Calculated properties

Task: estimate the r2SCAN result for the (110) surface of CoPt2Pd2 (I4/mmm) (3.8 Å film).
Answer: electronic DOS in a window of about ±0.2 eV centered on the Fermi energy 1.085 states/eV per atom, spin polarization ratio near the Fermi energy -47.62 % and largest on-site spin moment 2.366 Bohr magnetons

Task: estimate the r2SCAN result for the (010) surface of CoPt2Cu4 (Immm) (3.6 Å film).
Answer: electronic DOS in a window of about ±0.2 eV centered on the Fermi energy 0.503 states/eV per atom, spin polarization ratio near the Fermi energy -26.91 % and largest on-site spin moment 2.275 Bohr magnetons